{"formula": "Ba2CdSe2F2", "sg": "P-4m2", "xc": "DFT (PBEsol)", "static relative permittivity": 12.2}
{"formula": "Li2ZnScInSe4S", "sg": "Cm", "xc": "r2SCAN meta-GGA", "static relative permittivity": 8.5}
{"formula": "GaAl4Sb5", "sg": "I-4", "xc": "DFT (PBEsol)", "remark": "doubtful", "static relative permittivity": 14.2}
{"formula": "GePtO4", "sg": "I41md", "xc": "DFT (PBEsol)", "remark": "doubtful", "static relative permittivity": 13.5}
{"formula": "K3Ag3Bi2", "sg": "R-3m", "xc": "r2SCAN+D3(BJ)", "remark": "doubtful", "static relative permittivity": 13.5}
{"formula": "LiRhSe2", "sg": "P-3m1", "xc": "DFT (PBEsol)", "remark": "doubtful", "static relative permittivity": 25.9}
{"formula": "GaPS3Se", "sg": "P1", "xc": "DFT (PBEsol)", "static relative permittivity": 9.4}
{"formula": "BiO2", "sg": "C2/c", "case": "+3% uniaxial strain along [001], other dimensions held", "xc": "r2SCAN meta-GGA", "static relative permittivity": 27.5}
{"formula": "Sr2HfO4", "sg": "Pbam", "xc": "DFT (PBEsol)", "static relative permittivity": 22.8}
{"formula": "KCaI2Br", "sg": "P1", "case": "+2% (001) biaxial strain", "xc": "r2SCAN meta-GGA", "static relative permittivity": 6.0}
{"formula": "AlRhF6", "sg": "R-3", "xc": "r2SCAN meta-GGA", "static relative permittivity": 5.0}
{"formula": "NaHTe", "sg": "C2", "xc": "DFT (PBEsol)", "static relative permittivity": 5.5}
{"formula": "Sc2SiGeO7", "sg": "Cm", "case": "-1.5% biaxial strain in the (001) plane", "xc": "DFT (PBEsol)", "static relative permittivity": 11.5}
{"formula": "LiTaIrAl", "sg": "F-43m", "case": "+4.5% (001) biaxial strain", "xc": "r2SCAN meta-GGA", "remark": "doubtful", "static relative permittivity": 35.0}
{"formula": "GeC", "sg": "P42/mnm", "xc": "BLYP", "static relative permittivity": 11.1}
{"formula": "ordered Ba0.5Ca0.5MoO4", "sg": "I-4", "xc": "DFT (PBEsol)", "static relative permittivity": 12.8}
{"formula": "Ba2SH2", "sg": "P-3m1", "xc": "r2SCAN meta-GGA", "static relative permittivity": 10.3}
{"formula": "Nb2O5", "sg": "C2/m", "case": "uniaxial [100] strain of +1.6%, laterally clamped", "measured": "unstrained Nb2O5 (amorphous): static permittivity 41.4 (ac value)", "xc": "SOGGA11", "remark": "doubtful: it relaxed to a cell whose proportions differ from the given one's by over 8%", "static relative permittivity": 178.4}
{"formula": "RbSrCO3F", "sg": "P-6m2", "case": "+2% biaxial strain in (10-10), no Poisson relaxation", "xc": "r2SCAN meta-GGA", "static relative permittivity": 7.4}
{"formula": "BaHBrCl", "sg": "Pm", "case": "-0.5% (001) biaxial strain", "xc": "r2SCAN meta-GGA", "static relative permittivity": 8.1}
{"formula": "Cs5CuSb2", "sg": "R-3m", "xc": "r2SCAN meta-GGA", "static relative permittivity": 14.0}
{"formula": "Li2HgSiS2Se2", "sg": "C2", "xc": "DFT (PBEsol)", "static relative permittivity": 10.9}
{"formula": "InGaSSe2", "sg": "Cc", "case": "-1.5% (010) biaxial strain", "xc": "DFT (PBEsol)", "remark": "doubtful", "static relative permittivity": 12.5}
{"formula": "Zn2SiO4-II", "case": "at p = 3 GPa", "measured": "Zn2SiO4 (willemite, R-3) at ambient pressure: static permittivity 6.5 (ceramic, microwave frequency, up to 97% dense)", "xc": "DFT (PBEsol)", "static relative permittivity": 9.9}